Relaxed structures from a DFT study of an N vacancy near the interface of Si3N4 on the polar faces of Al0.25Ga0.75N

They can include metastable forms and reference structures, such as a clean host or a free molecule. Learned potentials proposed many of the starting structures, and made any amorphous part.

A reaction's end (Al20Ga55H22N145Si50, charge +2), relaxed in r2SCAN:
292
Lattice="11.4786 0 0 -0.4415 11.4701 0 -0.3003 -0.2072 23.7841" pbc="T T T"
H 7.306 10.317 0.005
N 10.21 1.197 0.458
N 0.059 6.628 0.528
N 7.028 1.973 0.723
N 9.188 4.412 0.676
N 0.743 3.52 0.813
N 6.14 5.043 0.77
N 3.151 5.782 0.842
N 2.155 8.888 0.806
N 10.585 9.688 0.792
N 4.324 11.086 0.775
N 1.651 0.415 0.888
N 8.332 7.399 0.904
N 5.268 8.042 0.89
N 7.484 10.432 0.992
Ga 8.811 2.489 1.233
Al 0.414 1.674 1.337
Ga 1.817 7.036 1.337
Ga 10.171 7.871 1.328
Al 9.268 10.963 1.306
Ga 6.559 0.275 1.421
Ga 3.358 0.813 1.432
Ga 2.56 4.104 1.381
Ga 10.965 4.889 1.399
Al 4.786 6.279 1.447
Al 0.858 10.173 1.384
Ga 5.979 3.263 1.492
Ga 7.908 5.62 1.461
Ga 7.008 8.645 1.539
Ga 3.923 9.318 1.486
N 0.38 1.747 3.242
N 8.808 2.514 3.231
N 9.249 10.937 3.216
N 3.516 0.974 3.334
N 2.61 4.044 3.317
N 10.988 4.844 3.299
N 4.838 6.33 3.348
N 1.769 7.1 3.324
N 10.131 7.845 3.278
N 0.888 10.08 3.289
N 6.551 0.215 3.353
N 5.696 3.329 3.354
N 7.85 5.555 3.365
N 6.967 8.615 3.439
N 3.918 9.326 3.401
Ga 1.696 0.443 3.92
Ga 10.12 1.236 3.938
Ga 0.826 3.51 3.945
Al 3.063 5.825 3.918
Ga 10.572 9.653 3.925
Ga 7.04 1.993 3.967
Ga 3.918 2.759 3.975
Ga 9.226 4.286 3.956
Al 6.113 5.087 3.988
Ga -0.006 6.61 3.982
Ga 8.361 7.357 3.984
Al 5.235 8.086 4.011
Al 2.158 8.852 3.979
Ga 7.481 10.432 3.97
Ga 4.372 11.145 4.025
N 3.013 5.835 5.825
N 1.717 0.461 5.872
N 10.116 1.229 5.879
N 7.006 1.96 5.903
N 3.915 2.754 5.9
N 0.8 3.544 5.889
N 9.271 4.299 5.891
N 6.123 5.046 5.852
N -0.01 6.559 5.922
N 8.355 7.363 5.907
N 5.206 8.129 5.88
N 2.18 8.848 5.874
N 10.556 9.654 5.867
N 7.438 10.458 5.91
N 4.384 11.133 5.962
Al 6.563 0.21 6.538
Ga 8.786 2.5 6.523
Ga 5.684 3.264 6.54
Ga 2.586 4.049 6.526
Al 11.005 4.802 6.514
Ga 7.895 5.561 6.503
Ga 4.786 6.322 6.522
Al 1.738 7.093 6.489
Ga 10.135 7.876 6.532
Ga 6.992 8.644 6.508
Al 3.906 9.365 6.519
Ga 0.851 10.143 6.548
Ga 9.229 10.916 6.543
Ga 3.472 0.967 6.563
Ga 0.404 1.739 6.554
N 6.547 0.215 8.43
N 11.007 4.789 8.404
N 7.84 5.553 8.428
N 1.74 7.094 8.371
N 6.956 8.626 8.443
N 3.933 9.331 8.402
N 3.436 1.004 8.514
N 0.431 1.7 8.515
N 8.771 2.501 8.452
N 5.642 3.284 8.484
N 2.625 4.005 8.474
N 4.838 6.315 8.469
N 10.121 7.91 8.466
N 0.861 10.192 8.512
N 9.225 10.914 8.486
Ga 9.215 4.312 9.031
Ga -0.025 6.601 9.027
Ga 8.328 7.362 9.017
Al 5.232 8.092 9.031
Ga 10.102 1.233 9.113
Ga 6.992 1.996 9.097
Al 3.91 2.757 9.108
Ga 0.853 3.516 9.134
Al 6.119 5.034 9.053
Ga 3.031 5.814 9.094
Ga 2.166 8.856 9.113
Ga 7.44 10.408 9.087
Ga 4.32 11.133 9.068
Al 1.731 0.454 9.168
Ga 10.572 9.693 9.191
N 9.202 4.312 10.949
N 6.134 5.001 10.941
N -0.011 6.641 10.947
N 8.349 7.383 10.922
N 5.215 8.086 10.914
N 3.91 2.765 11.003
N 2.971 5.839 11.037
N 7.437 10.411 11.043
N 4.268 11.049 11.004
N 1.696 0.455 11.091
N 10.078 1.294 11.052
N 7.045 1.979 11.062
N 0.825 3.494 11.128
N 2.185 8.805 11.077
N 10.566 9.754 11.204
Ga 10.973 4.866 11.528
Ga 6.47 0.165 11.591
Al 8.793 2.577 11.578
Ga 5.677 3.23 11.634
Ga 7.867 5.621 11.579
Ga 4.789 6.271 11.558
Ga 10.104 7.901 11.603
Ga 6.987 8.596 11.564
Al 3.932 9.266 11.608
Ga 3.484 0.969 11.712
Al 0.36 1.707 11.657
Al 1.674 7.069 11.677
Ga 2.609 4.056 11.785
Ga 9.136 11.024 11.756
Ga 0.949 10.117 11.865
H 0.236 1.511 13.235
H 3.741 1.131 13.294
N 6.088 0 13.422
N 8.937 2.943 13.384
N 10.79 5.2 13.453
N 8.071 5.772 13.494
N 5.004 6.107 13.457
N 9.99 7.82 13.497
N 6.973 8.286 13.453
N 1.392 7.149 13.55
N 4.053 8.691 13.558
N 5.573 3.143 13.731
N 2.949 4.271 13.664
N 9.014 -0.004 13.803
N 1.573 9.833 13.816
H -0.019 4.534 13.872
Si 9.141 4.565 13.93
H 4.258 9.628 13.947
H 6.545 3.392 13.951
Si 8.39 7.416 14.001
Si 5.483 7.618 14.041
Si -0.217 6.84 14.114
Si 4.553 4.654 14.214
H 0.435 2.652 14.293
Si 2.378 8.345 14.313
Si 5.596 1.341 14.438
H 9.313 10.971 14.353
Si 6.95 11.18 14.486
Si 8.826 1.72 14.563
N 0.543 3.385 15.009
N 7.248 1.382 15.149
Si 2.164 3.895 15.121
Si 0.888 10.604 15.107
N 1.516 0.806 15.383
N 10.661 10.646 15.529
N 9.189 4.32 15.6
N 3.36 2.739 15.726
N 8.454 7.858 15.713
N 4.649 0.467 15.775
N 10.079 1.835 15.772
N 5.676 7.654 15.758
N 6.58 10.178 15.799
N -0.391 6.789 15.873
Si 10.602 3.456 16.021
N 4.703 4.834 15.955
N 2.796 8.049 16.012
Si -0.113 0.808 16.127
Si 3.015 1.174 16.145
H 9.032 5.119 16.198
N 1.94 5.244 16.26
Si 7.024 8.585 16.291
Si 9.793 7.583 16.741
Si 4.359 7.935 16.747
Si 4.532 3.344 16.846
N 1.272 10.027 16.757
Si 5.251 10.863 16.771
H 6.408 2.058 16.936
Si 0.485 5.746 17.003
Si 3.435 5.392 17.055
Si -0.381 10.196 17.146
N 4.233 9.578 17.404
N 11.049 4.206 17.47
Si 2.495 9.166 17.451
N 5.696 2.373 17.605
H 6.771 6.051 17.696
N 2.596 1.341 17.804
N 10.292 8.909 17.794
N -0.165 0.313 17.86
N 9.372 6.433 17.938
N 6.837 0.119 18.043
N 4.04 6.704 17.958
N 7.064 8.757 18.013
N 3.492 4.006 18.077
H 2.02 0.609 18.19
H 8.754 2.122 18.384
N 0.588 6.725 18.46
Si 7.899 5.999 18.637
Si 7.354 10.35 18.73
Si 2.63 2.737 18.782
Si 10.019 3.879 18.888
Si 5.915 1.271 19.012
N 9.589 2.197 18.963
Si 10.321 0.679 19.249
N 8.305 4.426 19.19
Si 10.535 6.508 19.218
N 2.09 8.847 19.201
N 8.954 10.66 19.36
Si 10.095 9.292 19.489
Si 6.474 8.124 19.571
Si 4.231 6.313 19.67
N 4.963 -0.015 19.849
N 1.232 3.023 19.797
Si 1.578 7.27 19.801
N 10.867 4.97 19.936
N 3.702 2.343 20.049
N 5.377 4.934 20.085
N 7.469 6.857 20.108
N 4.866 7.935 20.143
N 2.544 5.86 20.156
N 9.881 7.768 20.172
N 6.609 9.757 20.172
N 6.322 2.505 20.27
Si 7.069 4.065 20.29
N 2.117 0.32 20.386
Si 1.059 4.648 20.438
Si 1.693 10.065 20.436
N -0.049 9.885 20.459
Si 4.836 3.388 20.572
Si 3.737 0.771 20.682
Si 4.767 9.756 20.657
Si 1.074 1.59 20.867
N 10.942 0.938 20.973
H -0.416 10.693 20.974
Si 8.674 7.379 21.314
N 0.687 7.374 21.426
H 0.144 8.238 21.384
N 3.126 9.913 21.539
Si 7.246 10.096 21.761
N 8.344 0.286 22.009
N 7.332 4.317 22.043
H 3.669 4.537 22.244
N 0.753 4.82 22.166
N 9.528 6.032 22.222
N 8.185 8.747 22.177
Si 9.785 1.248 22.341
N 4.346 3.756 22.318
N 5.522 10.164 22.266
H 7.544 0.822 22.365
N 4.063 0.987 22.382
N 1.579 2.272 22.383
N 10.071 3.034 22.367
H 5.439 6.161 22.418
Si -0.175 6.246 22.491
Si 8.957 4.413 22.687
Si 5.837 4.802 22.814
Si 4.05 10.837 22.808
Si 0.307 3.351 22.873
Si 3.232 2.321 23.038
H 1.933 8.667 23.568
H 10.223 9.453 23.552
H 7.977 7.359 23.677
H 4.998 7.911 23.655

A reaction's end (Al20Ga55H22N145Si50, charge +2), relaxed in r2SCAN:
292
Lattice="11.4786 0 0 -0.4415 11.4701 0 -0.3003 -0.2072 23.7841" pbc="T T T"
H 7.278 10.341 0.006
N 10.201 1.205 0.461
N 0.058 6.633 0.526
N 7.021 1.978 0.737
N 9.181 4.423 0.677
N 1.647 0.481 0.822
N 0.728 3.518 0.817
N 6.13 5.067 0.77
N 2.145 8.921 0.8
N 10.58 9.709 0.781
N 4.321 11.084 0.781
N 3.13 5.821 0.88
N 8.33 7.411 0.901
N 5.26 8.054 0.892
N 7.474 10.44 0.991
Ga 8.793 2.505 1.235
Ga 1.8 7.07 1.347
Ga 10.166 7.885 1.319
Al 9.252 10.972 1.304
Ga 6.555 0.284 1.43
Ga 3.371 0.822 1.428
Al 0.375 1.694 1.38
Ga 2.528 4.155 1.383
Ga 10.946 4.907 1.403
Al 4.784 6.29 1.444
Al 0.851 10.212 1.356
Ga 5.95 3.282 1.467
Ga 7.887 5.631 1.451
Ga 7.001 8.652 1.536
Ga 3.918 9.32 1.494
N 8.804 2.525 3.233
N 9.241 10.948 3.214
N 3.505 0.984 3.326
N 0.373 1.754 3.26
N 5.688 3.34 3.345
N 2.599 4.055 3.316
N 10.983 4.855 3.301
N 1.756 7.124 3.332
N 10.128 7.861 3.271
N 0.887 10.115 3.264
N 6.544 0.225 3.36
N 7.846 5.567 3.361
N 4.834 6.343 3.35
N 6.961 8.626 3.438
N 3.911 9.337 3.406
Ga 1.695 0.459 3.939
Ga 10.105 1.244 3.947
Al 3.058 5.843 3.91
Ga 10.57 9.668 3.917
Ga 7.03 2.009 3.961
Ga 3.916 2.775 3.97
Ga 0.82 3.526 3.953
Ga 9.218 4.299 3.956
Al 6.108 5.096 3.982
Ga -0.015 6.625 3.985
Ga 8.356 7.368 3.98
Al 5.231 8.094 4.013
Al 2.148 8.873 3.976
Ga 7.473 10.44 3.972
Ga 4.366 11.154 4.027
N 6.119 5.054 5.849
N 3.008 5.846 5.821
N 1.713 0.471 5.88
N 10.11 1.237 5.884
N 7.001 1.969 5.9
N 3.909 2.762 5.895
N 0.795 3.553 5.893
N 9.266 4.308 5.891
N -0.016 6.568 5.923
N 8.351 7.373 5.904
N 5.201 8.139 5.881
N 2.172 8.862 5.871
N 10.555 9.665 5.86
N 7.434 10.466 5.911
N 4.378 11.144 5.962
Al 6.559 0.219 6.537
Ga 8.779 2.51 6.524
Ga 5.68 3.273 6.538
Ga 2.583 4.06 6.526
Al 10.999 4.812 6.517
Ga 7.89 5.57 6.502
Ga 4.782 6.33 6.52
Al 1.733 7.104 6.486
Ga 10.13 7.886 6.531
Ga 6.988 8.652 6.51
Al 3.901 9.374 6.519
Ga 9.226 10.922 6.545
Ga 3.47 0.978 6.568
Ga 0.398 1.749 6.56
Ga 0.845 10.151 6.554
N 6.544 0.22 8.429
N 11.004 4.795 8.406
N 7.837 5.559 8.427
N 1.738 7.101 8.37
N 6.954 8.631 8.443
N 3.93 9.337 8.402
N 3.433 1.01 8.516
N 0.428 1.706 8.518
N 8.767 2.507 8.453
N 5.638 3.29 8.483
N 2.622 4.011 8.473
N 4.834 6.321 8.467
N 10.118 7.918 8.465
N 0.857 10.198 8.514
N 9.222 10.919 8.487
Ga 9.211 4.318 9.032
Ga -0.028 6.608 9.027
Ga 8.326 7.367 9.018
Al 5.229 8.097 9.031
Ga 10.098 1.239 9.114
Ga 6.988 2.002 9.098
Al 3.908 2.764 9.11
Ga 0.851 3.523 9.137
Al 6.116 5.039 9.052
Ga 3.029 5.82 9.094
Ga 2.164 8.862 9.115
Ga 7.437 10.413 9.088
Ga 4.318 11.138 9.07
Al 1.728 0.46 9.171
Ga 10.569 9.698 9.195
N 9.2 4.314 10.949
N 6.133 5.003 10.941
N -0.012 6.644 10.946
N 8.348 7.385 10.923
N 5.214 8.088 10.915
N 3.909 2.768 11.004
N 2.969 5.842 11.037
N 7.435 10.413 11.044
N 4.267 11.052 11.005
N 1.695 0.457 11.092
N 10.076 1.296 11.053
N 7.043 1.981 11.062
N 0.824 3.497 11.129
N 2.184 8.808 11.078
N 10.564 9.757 11.207
Ga 10.972 4.869 11.527
Ga 6.469 0.168 11.594
Al 8.791 2.579 11.579
Ga 5.676 3.232 11.636
Ga 7.866 5.622 11.581
Ga 4.788 6.272 11.559
Ga 10.103 7.903 11.605
Ga 6.986 8.598 11.566
Al 3.932 9.269 11.611
Ga 3.482 0.972 11.714
Al 0.359 1.708 11.658
Al 1.674 7.072 11.678
Ga 2.608 4.059 11.788
Ga 9.134 11.026 11.76
Ga 0.949 10.119 11.869
H 0.237 1.507 13.236
H 3.732 1.129 13.294
N 6.089 -0.001 13.424
N 8.938 2.941 13.386
N 10.792 5.198 13.452
N 8.072 5.769 13.495
N 5.005 6.104 13.457
N 9.991 7.817 13.498
N 6.974 8.283 13.454
N 1.394 7.149 13.55
N 4.055 8.689 13.56
N 5.575 3.14 13.732
N 2.952 4.268 13.665
N 9.015 -0.007 13.803
N 1.577 9.833 13.818
H -0.016 4.532 13.87
Si 9.143 4.563 13.932
H 6.548 3.389 13.95
Si 8.392 7.413 14.003
Si 5.484 7.614 14.044
H 4.26 9.625 13.951
Si -0.216 6.837 14.113
Si 4.556 4.652 14.217
H 0.44 2.65 14.293
Si 2.381 8.341 14.316
Si 5.599 1.338 14.444
H 9.316 10.967 14.352
Si 6.952 11.175 14.488
Si 8.829 1.717 14.564
N 0.548 3.382 15.009
Si 2.17 3.89 15.124
Si 0.895 10.603 15.11
N 7.252 1.378 15.152
N 1.522 0.805 15.396
N 10.666 10.644 15.528
N 9.196 4.317 15.602
N 3.366 2.735 15.727
N 8.456 7.851 15.714
N 4.651 0.46 15.778
N 10.084 1.83 15.771
N 5.677 7.647 15.759
N 6.582 10.172 15.799
N -0.388 6.782 15.87
Si 10.608 3.451 16.022
N 4.708 4.831 15.956
N 2.8 8.041 16.015
Si -0.11 0.804 16.128
Si 3.022 1.173 16.156
H 9.037 5.113 16.204
N 1.947 5.24 16.261
Si 7.025 8.578 16.293
Si 9.797 7.574 16.74
Si 4.541 3.34 16.848
Si 4.364 7.922 16.755
N 1.275 10.021 16.759
Si 5.253 10.855 16.775
H 6.411 2.047 16.939
Si 0.492 5.741 17
Si 3.441 5.385 17.06
Si -0.378 10.189 17.144
Si 2.5 9.159 17.448
N 4.235 9.57 17.407
N 11.061 4.196 17.473
N 5.697 2.363 17.605
H 6.78 6.038 17.698
N 2.61 1.341 17.82
N 10.292 8.904 17.79
N -0.163 0.306 17.862
N 9.381 6.425 17.938
N 6.833 0.106 18.047
N 4.046 6.693 17.967
N 7.06 8.745 18.013
N 3.5 3.999 18.078
H 2.031 0.607 18.2
H 8.741 2.134 18.403
N 0.59 6.729 18.448
Si 7.909 5.991 18.64
Si 7.346 10.335 18.731
Si 2.674 2.73 18.808
Si 10.03 3.875 18.892
Si 5.924 1.268 19.021
N 9.593 2.192 18.96
Si 10.303 0.664 19.235
N 8.326 4.425 19.195
Si 10.547 6.496 19.217
N 2.095 8.837 19.198
N 8.948 10.645 19.355
Si 10.095 9.279 19.484
Si 6.472 8.108 19.573
Si 4.244 6.272 19.684
N 1.276 3.013 19.846
Si 1.587 7.256 19.787
N 4.964 -0.032 19.86
N 10.9 4.959 19.936
N 3.741 2.333 20.075
N 5.39 4.901 20.085
N 2.536 5.839 20.136
N 7.479 6.852 20.106
N 4.867 7.914 20.148
N 9.892 7.756 20.171
N 6.607 9.741 20.175
N 6.373 2.478 20.259
Si 7.084 4.053 20.291
N 2.116 0.304 20.383
Si 1.098 4.651 20.449
Si 1.695 10.045 20.432
N -0.047 9.871 20.457
Si 3.738 0.757 20.689
Si 4.88 3.357 20.655
Si 4.765 9.734 20.657
Si 1.05 1.563 20.819
N 10.925 0.924 20.966
H -0.419 10.674 20.974
Si 8.683 7.368 21.312
N 0.7 7.35 21.421
H 0.145 8.207 21.381
N 3.119 9.89 21.542
Si 7.243 10.075 21.764
N 8.331 0.273 22.01
N 7.332 4.343 22.037
N 0.769 4.782 22.178
N 9.545 6.027 22.22
N 8.199 8.74 22.177
H 7.521 0.821 22.32
Si 9.759 1.246 22.335
N 5.519 10.136 22.274
N 4.026 0.941 22.398
N 1.515 2.149 22.44
N 10.042 3.03 22.364
N 4.547 3.638 22.354
H 5.444 6.183 22.419
Si -0.161 6.226 22.489
Si 8.932 4.425 22.683
Si 5.786 4.801 22.793
Si 4.045 10.807 22.811
Si 0.251 3.348 22.882
H 1.421 1.313 23.087
Si 3.552 2.43 23.071
H 10.199 9.467 23.542
H 1.937 8.679 23.563
H 7.969 7.374 23.673
H 4.989 7.914 23.656

A reaction's end (Al20Ga55H22N145Si50, charge +2), relaxed in r2SCAN:
292
Lattice="11.4786 0 0 -0.4415 11.4701 0 -0.3003 -0.2072 23.7841" pbc="T T T"
H 7.307 10.295 0.003
N 10.202 1.197 0.461
N 0.045 6.625 0.531
N 6.998 1.954 0.697
N 9.176 4.405 0.672
N 0.741 3.516 0.816
N 6.118 5.041 0.773
N 2.136 8.885 0.812
N 10.572 9.684 0.793
N 4.298 11.065 0.765
N 1.643 0.414 0.869
N 3.127 5.798 0.891
N 8.319 7.39 0.903
N 5.256 8.039 0.896
N 7.474 10.422 0.99
Ga 8.789 2.486 1.222
Al 0.406 1.675 1.337
Ga 10.156 7.865 1.327
Al 9.258 10.96 1.306
Ga 6.551 0.261 1.424
Ga 3.34 0.803 1.435
Ga 2.562 4.106 1.381
Ga 10.952 4.882 1.396
Ga 7.882 5.608 1.449
Ga 1.792 7.035 1.355
Al 0.844 10.173 1.383
Ga 5.945 3.26 1.467
Al 4.777 6.271 1.451
Ga 6.998 8.633 1.542
Ga 3.902 9.293 1.499
N 0.372 1.742 3.24
N 8.793 2.507 3.219
N 9.238 10.933 3.216
N 3.508 0.967 3.33
N 5.688 3.319 3.342
N 2.602 4.036 3.321
N 10.978 4.838 3.297
N 1.752 7.101 3.339
N 10.119 7.842 3.278
N 0.878 10.081 3.288
N 6.539 0.207 3.35
N 7.841 5.55 3.359
N 4.832 6.327 3.355
N 6.957 8.61 3.441
N 3.906 9.319 3.408
Ga 1.685 0.441 3.924
Ga 10.109 1.234 3.933
Ga 0.819 3.507 3.943
Ga 9.215 4.281 3.948
Al 3.054 5.821 3.911
Ga 10.562 9.648 3.925
Ga 7.027 1.99 3.961
Ga 3.913 2.756 3.974
Al 6.105 5.079 3.982
Ga -0.021 6.605 3.986
Ga 8.35 7.348 3.982
Al 5.228 8.077 4.016
Al 2.143 8.85 3.986
Ga 7.472 10.426 3.971
Ga 4.362 11.138 4.027
N 6.117 5.04 5.849
N 3.006 5.832 5.824
N 1.71 0.458 5.873
N 10.108 1.226 5.875
N 6.999 1.954 5.899
N 3.909 2.748 5.898
N 0.793 3.54 5.888
N 9.263 4.293 5.886
N -0.019 6.555 5.925
N 8.347 7.359 5.905
N 5.199 8.126 5.884
N 2.171 8.846 5.879
N 10.549 9.651 5.866
N 7.431 10.454 5.91
N 4.377 11.13 5.962
Al 6.557 0.206 6.537
Ga 8.778 2.497 6.52
Ga 5.678 3.259 6.539
Ga 2.579 4.046 6.524
Al 10.996 4.798 6.513
Ga 7.887 5.556 6.5
Ga 4.779 6.317 6.519
Al 1.731 7.089 6.488
Ga 10.126 7.872 6.532
Ga 6.986 8.64 6.509
Al 3.899 9.361 6.521
Ga 9.223 10.914 6.542
Ga 3.466 0.964 6.565
Ga 0.396 1.737 6.553
Ga 0.842 10.14 6.551
N 6.542 0.213 8.43
N 11.002 4.786 8.404
N 7.836 5.55 8.426
N 1.736 7.092 8.371
N 6.952 8.624 8.443
N 3.928 9.329 8.404
N 3.431 1.001 8.515
N 0.426 1.698 8.515
N 8.766 2.498 8.45
N 5.638 3.281 8.484
N 2.62 4.002 8.473
N 4.833 6.312 8.468
N 10.116 7.908 8.466
N 0.856 10.191 8.513
N 9.22 10.912 8.485
Ga 9.21 4.31 9.03
Ga -0.03 6.599 9.026
Ga 8.324 7.358 9.016
Al 5.228 8.089 9.03
Ga 10.097 1.232 9.112
Ga 6.988 1.994 9.096
Al 3.906 2.755 9.107
Ga 0.849 3.514 9.134
Al 6.115 5.031 9.051
Ga 3.027 5.811 9.093
Ga 2.161 8.854 9.113
Ga 7.436 10.406 9.086
Ga 4.316 11.131 9.069
Al 1.726 0.452 9.169
Ga 10.567 9.691 9.19
N 9.2 4.311 10.948
N 6.132 5 10.941
N -0.013 6.64 10.946
N 8.347 7.381 10.921
N 5.213 8.086 10.913
N 3.907 2.764 11.003
N 2.969 5.838 11.036
N 7.434 10.41 11.043
N 4.266 11.048 11.005
N 1.694 0.455 11.092
N 10.076 1.294 11.052
N 7.043 1.979 11.062
N 0.823 3.493 11.128
N 2.182 8.804 11.078
N 10.563 9.754 11.204
Ga 10.971 4.865 11.527
Ga 6.468 0.165 11.591
Al 8.791 2.577 11.579
Ga 5.675 3.23 11.633
Ga 7.865 5.619 11.579
Ga 4.787 6.271 11.556
Ga 10.102 7.9 11.601
Ga 6.985 8.595 11.563
Al 3.931 9.266 11.607
Ga 3.482 0.969 11.713
Al 0.358 1.706 11.657
Al 1.673 7.069 11.677
Ga 2.607 4.056 11.786
Ga 9.134 11.024 11.755
Ga 0.947 10.117 11.865
H 0.237 1.51 13.236
H 3.738 1.132 13.294
N 6.088 0.005 13.422
N 8.94 2.945 13.385
N 10.793 5.201 13.453
N 8.072 5.772 13.494
N 5.005 6.11 13.455
N 9.991 7.82 13.495
N 6.975 8.287 13.452
N 1.394 7.152 13.551
N 4.055 8.694 13.558
N 5.573 3.145 13.73
N 2.95 4.272 13.664
N 9.016 -0.001 13.803
N 1.575 9.837 13.817
H 6.546 3.396 13.949
H -0.016 4.536 13.871
Si 9.144 4.566 13.931
H 4.26 9.631 13.946
Si 8.392 7.416 14
Si 5.484 7.62 14.041
Si -0.216 6.842 14.113
Si 4.553 4.659 14.213
H 0.439 2.655 14.296
Si 2.38 8.347 14.315
Si 5.598 1.345 14.439
H 9.314 10.972 14.352
Si 6.952 11.184 14.484
Si 8.83 1.723 14.565
N 0.547 3.387 15.013
N 7.251 1.385 15.149
Si 2.168 3.898 15.125
Si 0.894 10.608 15.109
N 1.525 0.81 15.395
N 10.666 10.653 15.53
N 9.193 4.322 15.601
N 3.367 2.743 15.728
N 8.457 7.858 15.711
N 4.654 0.471 15.78
N 10.083 1.838 15.776
N 5.68 7.657 15.758
N 6.583 10.181 15.795
N -0.389 6.792 15.871
Si 10.606 3.46 16.025
N 4.705 4.844 15.951
N 2.804 8.053 16.015
Si -0.108 0.813 16.128
Si 3.023 1.18 16.156
H 9.033 5.121 16.2
N 1.944 5.251 16.26
Si 7.029 8.588 16.288
Si 9.795 7.583 16.741
Si 4.54 3.356 16.844
Si 4.367 7.936 16.752
N 1.275 10.025 16.757
Si 5.258 10.865 16.769
H 6.412 2.064 16.918
Si 0.489 5.753 17.003
Si 3.439 5.401 17.056
Si -0.377 10.198 17.145
Si 2.502 9.17 17.45
N 4.24 9.583 17.407
N 11.057 4.211 17.473
N 5.707 2.382 17.594
H 6.779 6.046 17.697
N 2.603 1.341 17.821
N 10.287 8.917 17.791
N -0.149 0.317 17.865
N 9.377 6.436 17.94
N 6.851 0.125 18.037
N 4.049 6.708 17.964
N 7.073 8.764 18.009
N 3.5 4.013 18.072
H 1.955 0.645 18.161
H 8.77 2.13 18.402
N 0.588 6.747 18.45
Si 7.907 5.992 18.64
Si 7.365 10.356 18.726
Si 2.646 2.75 18.786
Si 10.036 3.887 18.899
Si 5.946 1.293 18.999
N 9.61 2.203 18.975
N 8.32 4.426 19.199
Si 10.544 6.514 19.218
N 2.101 8.855 19.205
Si 10.339 0.686 19.256
N 8.963 10.67 19.366
Si 10.096 9.295 19.486
Si 6.486 8.124 19.564
Si 4.24 6.297 19.681
N 4.986 -0.028 19.838
N 1.254 3.03 19.808
Si 1.582 7.273 19.794
N 10.894 4.98 19.936
N 3.732 2.351 20.045
N 5.387 4.924 20.08
N 2.54 5.865 20.138
N 7.477 6.86 20.103
N 4.876 7.942 20.14
N 9.887 7.774 20.173
N 6.622 9.76 20.169
N 6.346 2.488 20.265
Si 7.08 4.058 20.301
N 2.141 0.318 20.442
N -0.045 9.898 20.449
Si 1.69 10.056 20.442
Si 1.09 4.662 20.452
Si 3.757 0.774 20.613
Si 4.848 3.396 20.639
Si 4.786 9.745 20.639
Si 1.097 1.609 20.885
N 10.969 0.943 20.984
H -0.411 10.705 20.968
Si 8.679 7.373 21.314
N 0.692 7.379 21.426
H 0.137 8.234 21.381
N 3.118 9.895 21.551
Si 7.268 10.091 21.756
N 8.364 0.278 22.014
N 7.326 4.329 22.044
N 0.757 4.826 22.175
N 9.531 6.033 22.219
N 8.193 8.744 22.177
Si 9.801 1.253 22.347
N 4.497 3.625 22.343
N 5.529 10.163 22.257
H 7.582 0.803 22.421
N 4.186 1.008 22.372
H 5.147 1.381 22.4
N 1.629 2.291 22.389
N 10.082 3.035 22.369
H 5.43 6.157 22.427
Si -0.175 6.245 22.492
Si 8.943 4.415 22.68
Si 5.759 4.77 22.799
Si 4.036 10.727 22.817
Si 0.323 3.357 22.878
Si 3.287 2.514 23.009
H 1.911 8.644 23.575
H 10.207 9.448 23.553
H 7.962 7.346 23.676
H 4.985 7.879 23.659
